Nb6Mo5Ge [C2/m] by r2SCAN-L => DOS near EF (about ±0.4 eV) 0.633 states/eV per atom
Y2Ga3Al3 [R-3m] by r2SCAN+SOC => DOS near EF (about ±0.4 eV) 0.331 states/eV per atom
Sn3Ge2Se10 [P-3m1] by HSEsol => DOS near EF (about ±0.4 eV) 0.182 states/eV per atom
SrMgZn [P31m], neutral Mg vacancy, 27-atom cell by GGA-PBEsol => DOS near EF (about ±0.4 eV) 0.780 states/eV per atom